Computed values

| compound | space group | case | method | result |
|---|---|---|---|---|
| Ge$_2$SiO$_6$ | P4$_2$/mnm, #136 | - | HSE06 | volume 8.7 Å³ per atom |
| Zr$_2$TiCl$_6$ | P6$_3$/m, #176 | - | r²SCAN+U+rVV10 | largest atomic moment 1.19 μB; magnetisation 0.00 T; lead of parallel spins over the best other order -1 meV per magnetic atom |
| Cs3RbPb2Ge2 | C2 | - | r²SCAN+rVV10 | calculated band gap 1.07 eV |
| rock-salt tin monophosphide | Fm$\bar{3}$m, #225 | - | r2SCAN | formation energy 0.00 eV per atom |
| Ge$_3$Si | P$\bar{4}$m2, #115 | - | r²SCANh, of the electrons alone, at long wavelengths | birefringence 0.005; refractive index 3.683 |
| KN$_3$H | P1, #1 | - | HSE06, of the electrons alone, at long wavelengths | birefringence 0.294; refractive index 1.454 |
| VW2B6 | R-3m | - | Meep, on r²SCAN+rVV10 | wire-grid extinction ratio at 248 nm 41.2 dB; wire-grid transmittance at 248 nm 42 % |
| CuTcO4 | P3121 | - | r²SCAN+U | formation energy -1.35 eV per atom |
| MoBe$_2$C$_2$ | P6$_3$/mmc, #194 | - | HSE06 | calculated band gap 0.17 eV |
| PtC$_2$O$_2$Cl$_2$ | Pma2, #28 | - | rev-vdW-DF2 | volume 23.5 Å³ per atom |
| TaRe$_5$Te$_8$ | P1, #1 | temperature: 600, bands: hse06, carriers: holes, doping: 19 | strained cells' stresses (r²SCAN+rVV10) | longitudinal modulus, as AMSET was given it 91 GPa |
| MgW$_2$O$_6$ | P4$_2$/mnm, #136 | temperature: 300, grain: 50 | Boltzmann equation in PET-MAD, on a structure that the potential relaxed and DFT didn't | share of the lattice thermal conductivity that is tunnelling between modes at 300 K by the Boltzmann equation in a learned potential 3.70 %; share of the heat-carrying phonons' scattering that is by four-phonon collisions at 300 K by the Boltzmann equation in a learned potential 5.8 %; free path beyond which half of the heat is carried at 300 K by the Boltzmann equation in a learned potential 39.7 nm; lattice thermal conductivity along a at 300 K by the Boltzmann equation in a learned potential 10.41 W/(m K); lattice thermal conductivity along b at 300 K by the Boltzmann equation in a learned potential 10.41 W/(m K); lattice thermal conductivity along c at 300 K by the Boltzmann equation in a learned potential 8.75 W/(m K) |